We ran PBE on a (111)-oriented surface of cubic Pt3Au (Pm-3m, cubic) (film 11.6 angstroms in thickness) and found that its WF is 5.61 eV. We ran LDA on a thin (110)-oriented layer of SnPbS2 (thickness ≈ 12 Å, indexed as {100} in the underlying cubic cell, Hg substituted for the outermost Pb) and found that its WF is 5.14 eV. We ran PBEsol on a (11-20)-oriented surface of trigonal Nb2CoCuSn2 (P3m1, trigonal) (film 6.5 angstroms in thickness) and found that its WF is 4.51 eV. We ran PBEsol on a (10-10)-oriented surface of hexagonal HfN (P63/mmc, hexagonal) (film 5.5 angstroms in thickness) and found that its WF is 3.32 eV. In experiments on HfN (Fm-3m), the work function is 3.7 eV. When a (001)-oriented surface of tetragonal NbGe2 (I4/mmm, tetragonal) (film 8.5 angstroms in thickness) is calculated with PBE, the WF is 4.10 eV. When a (100) film of Sn (about 9 Å thick) is calculated with PBEsol, the WF is 4.19 eV. We ran PBEsol on a (001)-oriented surface of tetragonal MoO2 (film 8.0 angstroms in thickness) and found that its WF is 4.12 eV. In experiments on MoO2 (P21/c), the work function is 5.9 eV (photoemission spectroscopy). When a (10-10)-oriented surface of trigonal Ti2HfCN2 (P-3m1, trigonal) (film 5.4 angstroms in thickness) is calculated with optB88-vdW, the WF is 3.77 eV.